Computed values

cyclo[CCCHCHCH] adsorbed on Al/Sc-terminated Al3Sc(111) precovered with 13.8 Al per nm², 1.16 nm² cell by rev-vdW-DF2 (remark: the surface itself rearranges; an adsorbed state may be short-lived) -> smallest bond length between C of the adsorbate and Al of the surface 2.00 Å, maximum C-C bond length within the adsorbate 1.46 Å, d(C–H) in the adsorbate 1.09 Å
CH3CCHCCH2 on Al-terminated θ-CuAl2(001) by rev-vdW-DF2 -> smallest bond length between C of the adsorbate and Al of the surface 1.98 Å, maximum C-C bond length within the adsorbate 1.53 Å
CH2CNH adsorbate on RuAl(100), Al-terminated by rev-vdW-DF2 -> smallest bond length between C of the adsorbate and Al of the surface 2.05 Å, smallest bond length between N of the adsorbate and Al of the surface 1.96 Å, d(C–H) in the adsorbate 1.10 Å, C–C bond length in the adsorbate 1.43 Å, d(C–N) in the adsorbate 1.34 Å, d(N–H) in the adsorbate 1.03 Å
CCCC adsorbed on Al-terminated Al3Ta(110) by rev-vdW-DF2 -> smallest bond length between C of the adsorbate and Al of the surface 1.92 Å, smallest bond length between C of the adsorbate and Ta of the surface 2.26 Å, maximum C-C bond length within the adsorbate 1.48 Å
CH2CHCC(ads) on RhAl(110) with Al/Rh termination by rev-vdW-DF2 -> smallest bond length between C of the adsorbate and Al of the surface 1.93 Å, smallest bond length between C of the adsorbate and Rh of the surface 2.19 Å, maximum C-C bond length within the adsorbate 1.44 Å, longest intra-adsorbate C-H bond length 1.10 Å
acetylacetone enol adsorbed on a bare Al(111) slab, coverage 0.91 per nm², intact by r2SCAN+rVV10 -> shortest C_ads–Al_surf bond distance 2.11 Å, shortest O_ads–Al_surf bond distance 1.81 Å, largest change in C-O bond length on adsorption 0.232 Å, largest Δd(C-C) on adsorption 0.105 Å, largest change in O-H bond length on adsorption -0.051 Å
CHNH2 adsorbate on Al3Ti(110), Al-terminated by rev-vdW-DF2 -> smallest bond length between C of the adsorbate and Al of the surface 1.98 Å, smallest bond length between C of the adsorbate and Ti of the surface 2.31 Å, smallest bond length between N of the adsorbate and Al of the surface 1.95 Å, d(C–H) in the adsorbate 1.10 Å, d(C–N) in the adsorbate 1.51 Å, d(N–H) in the adsorbate 1.03 Å
CH3CCH adsorbed on Al/Ni-terminated NiAl(110) by rev-vdW-DF2 -> smallest bond length between C of the adsorbate and Al of the surface 2.02 Å, smallest bond length between C of the adsorbate and Ni of the surface 2.09 Å, d(C–H) in the adsorbate 1.10 Å, maximum C-C bond length within the adsorbate 1.52 Å
CH3CCH2 adsorbed on Al-terminated γ-TiAl(110) by rev-vdW-DF2 -> smallest bond length between C of the adsorbate and Al of the surface 2.01 Å, smallest bond length between C of the adsorbate and Ti of the surface 2.29 Å, smallest bond length between H of the adsorbate and Ti of the surface 2.01 Å, longest intra-adsorbate C-H bond length 1.16 Å, maximum C-C bond length within the adsorbate 1.53 Å
CH4 adsorbed on bare α-Al2O3(0001), coverage 0.73 per nm², intact by r2SCAN+rVV10 -> shortest C_ads–Al_surf bond distance 2.38 Å, largest change in C-H bond length on adsorption 0.008 Å